First-principles data

Q: What does HSE give for Ga on As's site near the interface of Al2O3 on cation-terminated In0.5Ga0.5As(001) (8.0 Å into the In0.5Ga0.5As from interface 1, the upper cation-terminated (001) face of In0.5Ga0.5As against Al2O3, at a site bonded to 2 Ga + 2 In) (remark: one site in one model; this method missed its lab check)?
A: The vertical level above valence band of In0.5Ga0.5As (charge 0 to -1) is 0.73 eV, the relaxation energy after the vertical transition (charge 0 to -1) is 0.28 eV, the vertical level above valence band of In0.5Ga0.5As (charge -1 to 0) is 0.21 eV, the relaxation energy after the vertical transition (charge -1 to 0) is 0.24 eV and the mass-weighted displacement ΔQ between the charge states (0/-1) is 5.2 amu^½ Å.